Computed values

We ran r²SCAN+rVV10 on one Ti atom adsorbed on the (0001) face of Ru whose fcc hollows are saturated with H and found that its nearest-neighbour distance to H at the preferred adsorption site is 2.00 Å, its h_ad at the global-minimum site (zero at the clean surface's outermost atom) is 0.73 Å, its net atomic charge from Bader analysis at the most stable site is 1.32 e and its abs(m_s) of the adatom from Hirshfeld partitioning, lowest-energy adsorption site is 0.00 μB.